When Ca adatom on free-standing 1L 1H-WS<sub>2</sub> with one top-face S atom exchanged for O (saddle-point geometry for through-sheet diffusion) is calculated with r2SCAN+rVV10, the h above the central plane of the sheet is -0.23 Å, the net atomic charge of Ca from Bader analysis is 1.22 e, the Hirshfeld magnetic moment of Ca is 0.00 Bohr magnetons, the net magnetic moment (spin) is 0.0 Bohr magnetons, the shortest Ca-O distance is 2.06 Å and the shortest Ca-W distance is 2.34 Å.
When single Sr atom on free-standing monolayer 1H-MoSe<sub>2</sub> with a V_MoSe3 vacancy complex (one Mo and three neighbouring Se, cut from the upper face) (landing site for approach from below) is calculated with r2SCAN+rVV10 (remark: this method missed its lab check), the h above the central plane of the sheet is -2.31 Å.
We ran r2SCAN+rVV10 on one Pb atom on free-standing monolayer 1H-WSe2 with a vacancy of one W and three of its Se neighbours (cut from the upper face) (at the transition state for passing through) and found that its h above the central plane of the sheet is -0.86 Å, its net atomic charge of Pb from Bader analysis is 0.46 e, its Hirshfeld magnetic moment of Pb is 0.00 Bohr magnetons, its net magnetic moment (spin) is 0.0 Bohr magnetons, its shortest Pb-Se distance is 2.67 Å and its shortest Pb-W distance is 2.82 Å.
We ran r2SCAN+rVV10 on Nb single atom + V_Se(top) in free-standing GaSe monolayer (at the site with the largest binding energy) and found that its h above the central plane of the sheet is 0.13 Å, its net atomic charge of Nb from Bader analysis is 0.77 e, its Hirshfeld magnetic moment of Nb is 0.62 Bohr magnetons, its net magnetic moment (spin) is 1 Bohr magnetons, its shortest Nb-Ga distance is 2.52 Å and its shortest Nb-Se distance is 2.80 Å.
When one Nb atom on free-standing monolayer 1H-MoSe2 with one Se vacancy in the upper face (where it lands from above) is calculated with r2SCAN+rVV10 (remark: this method missed its lab check), the h above the central plane of the sheet is 1.93 Å.
We ran r2SCAN+rVV10 on one Ca atom on free-standing monolayer 1H-MoTe2 with O in place of one Te of the upper face (at the transition state for passing through) and found that its h above the central plane of the sheet is -1.20 Å, its net atomic charge of Ca from Bader analysis is 1.29 e, its Hirshfeld magnetic moment of Ca is 0.07 Bohr magnetons, its net magnetic moment (spin) is 0.0 Bohr magnetons, its shortest Ca-Te distance is 2.69 Å and its shortest Ca-Mo distance is 2.88 Å.